| Crystal | Symmetry | Method | Remark | Result |
|---|---|---|---|---|
| Sr2Au3Si | R-3m | PET-OMat-S (machine-learned potential) | - | ΔH_f -0.54 eV/atom |
| VCr3B8 | P6/mmm | r2SCAN meta-GGA | - | net spin moment 0.49 μB/atom |
| SbGa3Se4TeS | Cm | r2SCAN meta-GGA | doubtful: the cell and its end members may not have kept one structure | formation energy referenced to the Cm phases of SbGa3Se4Te2 and SbGa3Se4S2 22.14 meV per atom |
| CsLiSe | P-6m2 | DFT (PBEsol) | - | C33 43.11 GPa; C44 12.06 GPa; VRH Poisson's ratio 0.243; longitudinal wave speed c_L in a polycrystal 3.175 km s⁻¹; aggregate shear-wave velocity V_S 1.851 km s⁻¹; Debye temperature derived from elastic moduli 197.4 K |